First-principles data

Ag$_6$HfMg$_3$Ti$_2$ (Cmmm) by LDA => total magnetic moment per atom 0.02 Bohr magnetons per atom
CrRbSe$_4$Sn (P1), P1 chemical order, 56% hetero-pairs by HSE06 => total magnetic moment per atom 0.43 Bohr magnetons per atom
AgMnZnAsTe4 (I-4), on the lattice of AgLiMnAsTe4 by PBEsol => total magnetic moment per atom 0.62 Bohr magnetons per atom
AgAlCuMn (F$\bar{4}$3m) by vdW-DF-cx => total magnetic moment per atom 0.90 Bohr magnetons per atom
CrN$_5$Ti$_2$Zr$_2$ (Cm), ferromagnetic alignment by sX-LDA => total magnetic moment per atom 0.28 Bohr magnetons per atom
B$_4$Fe$_4$La$_2$Rh (Fmmm) by PBEsol+SOC => total magnetic moment per atom 0.24 Bohr magnetons per atom
CoCu$_2$Ni$_3$ (P3m1) by PBEsol => total magnetic moment per atom 0.53 Bohr magnetons per atom
BCFeHf (P4/nmm) by GAM (remark: not the ground state) => total magnetic moment per atom 0.43 Bohr magnetons per atom
AgMnS$_4$Ti (Imma), biaxially strained by +1.5% in the (001) plane by r²SCAN => total magnetic moment per atom 0.00 Bohr magnetons per atom
Ce2GeCl2 (P-3m1), at 8 GPa by rev-vdW-DF2 => total magnetic moment per atom 0.34 Bohr magnetons per atom
NbCrSe5 (P21/m) by HSE12s => total magnetic moment per atom 0.43 Bohr magnetons per atom
CoHfMnRh (F$\bar{4}$3m) by WC => total magnetic moment per atom 1.24 Bohr magnetons per atom
CeInLi$_2$ (Fm$\bar{3}$m) by MS-PBEl => total magnetic moment per atom 0.25 Bohr magnetons per atom
Mn3Pt (Pm-3m) by PBEsol+SOC (remark: not the ground state) => total magnetic moment per atom 0.42 Bohr magnetons per atom
Se$_2$Te$_2$V$_3$ (C2/m), ferromagnetic (010) sheets with alternating magnetization by r²SCAN => total magnetic moment per atom 0.00 Bohr magnetons per atom
VPtSe2Te2 (P3m1) by TM => total magnetic moment per atom 0.24 Bohr magnetons per atom